a 4-atom Pt cluster on bare monoclinic HfO2(-111), lowest flat-lying form / r2SCAN+rVV10 / minimum intra-cluster Pt-Pt bond length: 2.43 Å / minimum distance to surface O atoms: 1.98 Å / Bader net charge on the supported cluster (positive = electron-deficient): -0.23 e / Hirshfeld-partitioned net spin moment on the supported cluster: 1.8 μB / cluster adhesion energy referenced to the unrelaxed gas-phase cluster in its supported shape (positive means bound): 6.49 eV